Simulation summary

PBEsol gives a neutral O interstitial (O$_\text{i}$) in Pt$_{2}$Ge in I4/mmm (24-atom cell, Ge-rich) an energy of formation of 0.86 eV.
LDA gives As at the N position (As$_\text{N}$) in Ag$_{3}$NO$_{3}$Se in R3c (1 in 4) (remark: doubtful: it includes the strain energy of another functional's geometry) a substitutional energy of -0.67 eV.